Calculated properties

Compound & Symmetry & Case & Theory & Result \\
\hline
La3As2Bi & P-3m1 & - & HISS & density of states within about 0.2 eV of the Fermi level 0.070 states/eV per atom \\
C$_4$TaTi$_2$W & R3m, No. 160 & - & hybrid DFT (HSE06) & density of states within about 0.2 eV of the Fermi level 0.272 states/eV per atom \\
V2W & C2/m & - & DFT (PBEsol) & density of states within about 0.2 eV of the Fermi level 1.138 states/eV per atom; shear modulus (Hill average) 59.49 GPa; Young's modulus (Hill average) 164.6 GPa; Poisson's ratio (Hill average) 0.384; longitudinal speed of sound in a polycrystal 5.248 km/s; transverse speed of sound in a polycrystal 2.282 km/s \\
AgSn2 & Fm-3m & -1.6% biaxial strain in the (111) plane & HSEsol & density of states within about 0.2 eV of the Fermi level 0.395 states/eV per atom; mean in-plane stress, positive in tension 1.540 GPa \\